Calculated properties

HSE06 on r2SCAN geometries gives an O atom (bonded to 2 In and 1 Ga; 3.91 Å from the defect) at interstitial H (charge -1; as a hydroxyl; nearest metals Ga at 2.3 Å, Zn at 2.4 Å, In at 3.0 Å, Ga at 3.1 Å and In at 3.1 Å) in amorphous InGaZnO_x (In/Ga/Zn molar ratio 1/1/2) (remark: such values missed their lab check; a learned potential made the glass; it may ionize in a larger cell; metals trap two of the electrons, and in HSE06 such forms are almost never as stable as charge +1) a quadrupole coupling C_Q of ¹⁷O of 6.00 MHz.
r2SCAN+rVV10 predicts that the band of the rock of CH2 bonded to C and N (mixed with the rock of CH3 bonded to C; one mode per cell) at the reacting site after the step O-H* + (O)2Hf(NEtMe)2* → (O)3Hf(NEtMe)* + HNEtMe (earlier: Hf(NEtMe)4 binds at O-H and loses NEtMe as HNEtMe, then the grafted group loses NEtMe as HNEtMe to another O-H) on amorphous SiO<sub>2</sub> with 4.1 OH/nm² (1.5 nm² supercell) (remark: not checked against measurements; one small patch, and a learned potential made the glass; the product may have lower forms) has an infrared intensity (per cell, field normal to the surface) of 5.2 km/mol.